- Sc2Ir12Si7 (P-6): r²SCAN reflectivity at 450 nm 50 %, reflectivity at 550 nm 53 %, reflectivity at 633 nm 53 %, reflectivity at 650 nm 54 %